{"compound": "Sc4SnAsTe2", "space_group": "P2/m", "method": "r2SCAN meta-GGA", "As 4s orbital occupancy per atom": 1.6, "arsenic 4s band centre (filled states only, Fermi level at zero) [eV]": -11.43, "As 4p orbital occupancy per atom": 4.1, "arsenic 4p band centre (filled states only, Fermi level at zero) [eV]": -3.32, "Te 5s orbital occupancy per atom": 1.7, "tellurium 5s band centre (filled states only, Fermi level at zero) [eV]": -12.42}
{"compound": "ScRhCuZn", "space_group": "I4̄m2, No. 119", "method": "r2SCAN meta-GGA", "Zn 3d orbital occupancy per atom": 9.9, "zinc 3d band centre (filled states only, Fermi level at zero) [eV]": -7.46}
{"compound": "Ba₂MnTe₂F₂", "space_group": "P4̄m2, No. 115", "method": "r²SCAN+rVV10", "Te 5p orbital occupancy per atom": 5.2, "tellurium 5p band centre (filled states only, valence band top at zero) [eV]": -1.52, "F 2p orbital occupancy per atom": 5.7, "fluorine 2p band centre (filled states only, valence band top at zero) [eV]": -5.03}
{"compound": "Nb₂RhS₆", "space_group": "C2/m, No. 12", "method": "r²SCAN+rVV10", "Rh 4d orbital occupancy per atom": 7.9, "rhodium 4d band centre (filled states only, Fermi level at zero) [eV]": -2.26, "Nb 4d orbital occupancy per atom": 3.9, "S 3p orbital occupancy per atom": 4.3, "sulfur 3p band centre (filled states only, Fermi level at zero) [eV]": -3.02}